First-principles data

- MnAsSe in Pmn21: r2SCAN meta-GGA log-log slope of magnetic moment versus volume 0.64, modulus of hydrostatic compression 59.8 GPa